We ran r2SCAN meta-GGA on a neutral C-site vacancy (site 6 of 6) in TiSi₄TaC₆ (space group P3m1, trigonal) (supercell of 48 atoms) and found that its mean outward shift of the defect site's first shell of neighbours is -0.117 Å and its largest shift of a host atom is 0.180 Å. We ran r²SCAN+rVV10 on Ga at the Pt position in Ni₉Pt₂Fe (space group P4/mmm, tetragonal) (1/8 substitution) (remark: doubtful: it includes the strain energy of another functional's geometry) and found that its substitution energy is -0.68 eV. We ran DFT (PBEsol) on Sn3Si2GeN8 (space group Cm) and found that its Vickers hardness (empirical estimate) is 18.22 GPa, its longitudinal speed of sound in a polycrystal is 7.647 km/s, its transverse speed of sound in a polycrystal is 4.330 km/s and its elastic Debye temperature is 644.5 K. When Se substituting for S (6-fold site) in Ta3S4 (space group P63/m) (1 in 16) is calculated with LAK, the density of states within about 0.4 eV of the Fermi level is 0.370 states/eV per atom. We ran HSE06 hybrid DFT on a slab model of the (0001) surface of Co₉Nb₂Ta (about 12 Å thick, orientation given in the ordered crystal's axes, with aluminum in place of the outermost cobalt) (remark: doubtful) and found that its work function is 4.30 eV. We ran r²SCAN+D3(BJ) on a 2D sheet of ordered In₀.₅Ga₀.₅Se (space group Pmm2, orthorhombic) (1-layer slab) and found that its formation energy is -0.60 eV per atom. We ran PET-OMat-S (machine-learned potential) on LuYS₂Te (space group C2, monoclinic) and found that its volume is 29.5 Å³ per atom. When a neutral Co-on-Pd antisite in FeCoPdNi (space group P4mm) (32-atom cell, from the pure elements) is calculated with vdW-DF2 (remark: doubtful: it includes the strain energy of another functional's geometry), the formation energy is -0.83 eV. We ran HSE06 hybrid DFT on SnCd₂Se₂S₂ (space group P1, triclinic) and found that its electron effective mass is 0.19 electron masses. When a neutral B-site vacancy in HfSc₂B₆ (space group P6/mmm, hexagonal) (supercell of 27 atoms) is calculated with r2SCAN meta-GGA, the density of states within about 0.4 eV of the Fermi level is 0.293 states/eV per atom. When P at the Ge position in ordered Mg₂Si₀.₂₅Ge₀.₇₅ (space group Pm3̄m, cubic) (1/6 substitution) is calculated with HSE06 hybrid DFT, the computed widest gap near the Fermi level is 0.289 eV and the computed gap between filled and empty levels is 0.000 eV. When the (112̄0) surface of AlB₂ (space group P6/mmm, hexagonal) (d_slab = 7.5 Å) is calculated with HSE06 hybrid DFT (remark: doubtful: it includes the strain energy of another functional's geometry), the surface energy is 2.31 J/m². When Zn substituting for Au in PdAu (space group C2/m) (1 in 18) is calculated with r2SCAN meta-GGA, the density of states within about 0.4 eV of the Fermi level is 0.746 states/eV per atom. When VScP₂O₈ (space group C2/m, monoclinic) is calculated with GW (G₀W₀@r²SCAN), the computed band gap is 3.20 eV. When a slab model of the (001) surface of GaInZn (about 12 Å thick, orientation given in the ordered crystal's axes, with aluminum in place of the outermost gallium) is calculated with HSE06 hybrid DFT (remark: doubtful), the work function is 3.76 eV. When AlNiYb (space group P31m, trigonal) is calculated with DFT-LDA (remark: doubtful: it relaxed to a cell whose proportions differ from the given one's by over 8%), the density of states within about 0.4 eV of the Fermi level is 2.890 states/eV per atom. When Y substituting for La (12-fold site) in La4O (space group R-3m) (1 in 28) is calculated with DFT (PBEsol), the density of states within about 0.4 eV of the Fermi level is 1.069 states/eV per atom. When HgCdZnS₃ (space group Cc, monoclinic) is calculated with HSE06 hybrid DFT, the formation energy is -0.66 eV per atom. We ran PET-MAD-S 1.6 (machine-learned potential) on Ga₂In₂BNP₄ (space group Cm, monoclinic) and found that its volume is 18.2 Å³ per atom. When a 2D sheet of PbGe₂Br₆ (space group C2/m, monoclinic) (1-layer slab) is calculated with DFT-LDA, the computed band gap is 2.27 eV. When ZrTaO4 (space group P21/c) is calculated with HSE06 hybrid DFT, the density of states within about 0.4 eV of the Fermi level is 0.397 states/eV per atom. When the (1 1 0) surface of ZnPdZrMg (space group F4̄3m, cubic) (d_slab = 9.2 Å) is calculated with r²SCAN+SOC, the density of states within about 0.2 eV of the Fermi level is 0.612 states/eV per atom. When NiPt₃W (space group C2/c, monoclinic) is calculated with DFT (PBEsol), the formation energy is -0.26 eV per atom. We ran BEEF-vdW on a neutral Ir-site vacancy (site 2 of 3) in CoIr₂Mo (space group Amm2, orthorhombic) (supercell of 32 atoms) and found that its density of states within about 0.4 eV of the Fermi level is 0.779 states/eV per atom, its spin polarisation near the Fermi level is 1.96 % and its largest spin moment on one atom is 0.798 μB. When Ni₃TiCa₂As₄ (space group C222, orthorhombic) is calculated with DFT (PBEsol), the density of states within about 0.4 eV of the Fermi level is 0.492 states/eV per atom. We ran HSE06 hybrid DFT on the (110) surface of RuSn4 (space group Ccce) (10.9 Å film) and found that its work function is 4.38 eV. When the (0 0 1) surface of ScGe₃ (space group Cmcm, orthorhombic) (d_slab = 3.8 Å) is calculated with DFT-LDA, the density of states within about 0.2 eV of the Fermi level is 0.277 states/eV per atom. When the (010) surface of Zr3Ti2N5 (space group Immm) (4.4 Å film) is calculated with SOGGA, the work function is 2.64 eV. We ran WC on Zn₂Ag₃F₈ (space group C2/m, monoclinic) (remark: doubtful: it includes the strain energy of another functional's geometry) and found that its formation energy is -1.56 eV per atom. We ran DFT-LDA on Pb at the In position (site 2 of 4) in In₄HgAs₄Se (space group R3m, rhombohedral) (dopant: Pb, 6.25%) and found that its computed gap between filled and empty levels is 0.000 eV. We ran MACE-MPA-0 (machine-learned potential) on the (0001) surface of InSnI3 (space group R-3) (7.8 Å film) and found that its surface energy is 0.07 J/m². We ran DFT (PBEsol) on the (1 1 0) surface of AlAuScLi (space group F4̄3m, cubic) (d_slab = 9.0 Å) and found that its work function is 3.22 eV.